{"formula": "HfO2 (amorphous, 6.7 surface F per nm²)", "case": "Cl atom (bonded to Al) of intact adsorbed AlCl3, surface coverage 0.84 nm⁻²", "xc": "r2SCAN ΔSCF on r2SCAN+rVV10 geometries", "remark": "its lab check passed, but had no case like this; one small patch, and a learned potential made the glass; the surface is metastable, as it has a lower form", "Cl 2p3/2 BE (vs. E_vac of the adsorbate-free surface, one-point calibration to experiment) [eV]": 205.61}
{"formula": "quartz (silica)", "sg": "P3_221, trigonal", "case": "tin–vacancy defect pair (Sn_{Si}–V_{O}), minimum-energy configuration at every charge state", "xc": "r²SCAN", "remark": "not checked against measurements", "V_rel (q = 0) [Å3]": 3.4, "dE_f/dε for biaxial strain in the (001) plane, tension positive, q = 0 [meV/%]": -8, "dE_f/dε for uniaxial stress ∥ [100] (ε > 0 in tension, q = 0, min. over orientations) [meV/%]": -11, "highest slope of formation energy vs. tensile strain among defect orientations, uniaxial stress along [100], charge 0 [meV/%]": 0}
{"formula": "3C-silicon carbide", "case": "copper substituting for silicon, 3C polytype, charge +1, spin 1, about C3v symmetry, nucleus: Si with 4 C at 1.87 to 1.90 Å, 3.13 Å from the atom with the most spin, mean of 3 alike", "xc": "PBEsol on HSE06 geometries", "atomic spin population (Voronoi partitioning) [electrons]": 0.007}
{"formula": "Ir (iridium)", "sg": "Fm-3m, cubic", "case": "cleavage along a (111) plane doped with Mn at Ir sites, Γ_Mn = 3.91 nm⁻² (1 per 4 primitive 2D cells), cell charge q = 0, cleaved between atomic planes spaced by 2.22 Å", "xc": "r²SCAN", "remark": "not checked against measurements", "relaxed W_sep (total for the two surfaces) [J/m2]": 4.96}
{"formula": "monoclinic gallium(III) oxide", "case": "molybdenum substituting for gallium, charge 0, spin 3/2, on the Ga site with 6 O at a mean 2.00 Å, about Cs symmetry, nucleus: Ga with 4 O at 1.82 to 1.86 Å, 3.37 Å from the atom with the most spin, mean of 2 alike", "xc": "r2SCAN on HSE06 geometries", "⁶⁹Ga quadrupole coupling constant [MHz]": 14.1, "atomic spin population (Voronoi partitioning) [electrons]": 0.006}
{"formula": "gas-phase oxidative addition NbHCp2 + CH3OH → NbH2(CH3O)Cp2", "xc": "transition-state theory with Eckart tunneling on PW6B95-D3(BJ)//ωB97X-D3(BJ)", "remark": "the same calculation in ωB97M-V missed its lab check on rates; needs a change of spin, so may be far slower; may be far slower at low pressure", "log10 of the high-pressure-limit rate constant (cm³ molecule⁻¹ s⁻¹) for the singlet pathway at 100 °C": -17.4, "log10 of the high-pressure-limit rate constant (cm³ molecule⁻¹ s⁻¹) for the singlet pathway at 200 °C": -17.0, "log10 of the high-pressure-limit rate constant (cm³ molecule⁻¹ s⁻¹) for the singlet pathway at 300 °C": -16.7, "log10 of the high-pressure-limit rate constant (cm³ molecule⁻¹ s⁻¹) for the singlet pathway at 400 °C": -16.5}
{"formula": "reaction Ru(C2H5)Cp(CO)2* → Ru(C2H4)Cp(CO)2* + H* on Ru(10-15) precovered with 11.8 H per nm²", "case": "1.69 nm² of surface per periodic cell", "xc": "RPBE//rev-vdW-DF2", "remark": "the barrier may be too high, as the path starts above the reactants' lowest state; it binds differently on the clean surface", "transition-state energy relative to that on the clean surface, both referenced to the gas phase [eV]": 1.64}